{"formula": "wurtzite AlN", "sg": "P6₃mc", "case": "Y–vacancy complex (Y_Al–V_N), charge -2, spin 1/2, about Cs symmetry, nucleus: Al with 3 N at 1.93 to 1.99 Å, 2.84 Å from the atom with the most spin, mean of 2 alike", "xc": "r2SCAN on HSE06 geometries", "remark": "the isotropic part lacks core polarization", "isotropic component of the aluminum-27 hyperfine interaction [MHz]": 309, "b(²⁷Al) = (A∥ − A_iso)/2 [MHz]": 17.1}
{"formula": "alpha-Al₂O₃", "case": "Ca–F complex (Ca_Al–F_O), charge +2, spin 1, about C1 symmetry, nucleus: Al with 6 O at 1.80 to 2.04 Å, 6.44 Å from the atom with the most spin", "xc": "DD-PBE0 on HSE06 geometries", "remark": "the isotropic part lacks core polarization", "isotropic component of the aluminum-27 hyperfine interaction [MHz]": -8.36, "b(²⁷Al) = (A∥ − A_iso)/2 [MHz]": -0.31}